{"formula": "CuAuGa2O4", "sg": "P-6m2", "xc": "r²SCAN", "high-frequency dielectric constant": 6.48, "ionic permittivity": 4.45, "refractive index n": 2.54, "double refraction": 0.420, "sub-bandgap reflectance": 0.190, "αe [Å³ per formula unit]": 14.1}
{"formula": "RhBr3", "sg": "C2/m", "xc": "r²SCAN and r²SCAN+rVV10", "high-frequency dielectric constant": 6.18, "ionic permittivity": 0.56, "refractive index n": 2.49, "double refraction": 0.458, "sub-bandgap reflectance": 0.182, "αe [Å³ per formula unit]": 15.6}
{"formula": "Y(BH4)3", "sg": "Fm-3c", "xc": "r²SCAN", "high-frequency dielectric constant": 2.69, "ionic permittivity": 2.36, "refractive index n": 1.64, "double refraction": 0.000, "sub-bandgap reflectance": 0.059, "αe [Å³ per formula unit]": 14.3}
{"formula": "Sr3Fe2TeO9", "sg": "P-3m1", "xc": "r²SCAN+U and HSE06", "high-frequency dielectric constant": 4.38, "ionic permittivity": 23.1, "refractive index n": 2.09, "double refraction": 0.049, "sub-bandgap reflectance": 0.125, "αe [Å³ per formula unit]": 23.5}
{"formula": "Pr2Mn2O3Se2", "sg": "I4/mmm", "xc": "HSE", "high-frequency dielectric constant": 5.95, "refractive index n": 2.44, "double refraction": 0.113, "sub-bandgap reflectance": 0.175, "αe [Å³ per formula unit]": 23.7}
{"formula": "Y(CO3)F", "sg": "P-62m", "xc": "HSE", "high-frequency dielectric constant": 2.95, "refractive index n": 1.72, "double refraction": 0.105, "sub-bandgap reflectance": 0.070, "αe [Å³ per formula unit]": 6.11}
{"formula": "Ag3TiF7", "sg": "R3m", "xc": "HSE", "high-frequency dielectric constant": 3.05, "refractive index n": 1.75, "double refraction": 0.034, "sub-bandgap reflectance": 0.074, "αe [Å³ per formula unit]": 14.1}
{"formula": "CaGeO3 wollastonite", "sg": "P-1", "xc": "r²SCAN", "high-frequency dielectric constant": 2.95, "ionic permittivity": 4.72, "refractive index n": 1.72, "double refraction": 0.025, "sub-bandgap reflectance": 0.070, "αe [Å³ per formula unit]": 6.81}